{"compound": "c-indium oxide", "system": "pair made of a Si dopant on an In site and a N dopant on an O site, charge +1, spin 1/2, on the In site with 6 O at a mean 2.19 Å, about C1 symmetry", "method": "DD-PBE0 on HSE06 geometries", "remark": "this charge is never the stable one", "total spin population on the In atoms [electrons]": -0.02, "total spin population on the N atoms [electrons]": 0.91, "total spin population on the O atoms [electrons]": 0.11, "total spin population on the Si atoms [electrons]": 0.00}